First-principles data

With r2SCAN on HSE06 geometries, we obtain for zirconium incorporated on the aluminum sublattice in aluminum nitride AlN (charge 0, spin 1/2, about Cs symmetry, nucleus: N with 3 Al at 1.87 Å and 1 Zr at 2.22 Å, 2.22 Å from the atom with the most spin) a quadrupole coupling eQVzz/h of ¹⁴N of 0.45 MHz and a net spin on the atom (in its Voronoi cell) of 0.053 electrons.